Computed values

According to DFT (PBEsol), Ir$_{3}$CuAl$_{4}$ [P4/mmm] has a second-order elastic constant C$_{33}$ of 275.6 GPa, a second-order elastic constant C$_{44}$ of 130.3 GPa, a ν$_{H}$ of 0.283, a longitudinal wave speed c$_{L}$ in a polycrystal of 5.493 km/s, a transverse elastic wave velocity in the polycrystal of 3.023 km/s and a Debye temperature from elastic constants of 424.1 K.